amorphous SiO2 with 4.1 OH per nm², those unreacted O-H bonds that were held in place (2 per cell) around the step O-H* + O-Hf(C5H5)(NMe2)2* → (O)2Hf(C5H5)(NMe2)* + HNMe2 (earlier: HfCp(NMe2)3 binds at O-H and loses NMe2 as HNMe2), 1.5 nm² cell / finite-field PBEsol (remark: not checked against measurements; one small patch, and a learned potential made the glass; the product may have lower forms; each bond is taken as a local mode) / ΣI_IR of their stretches (after the step, E ∥ surface normal) 29 km/mol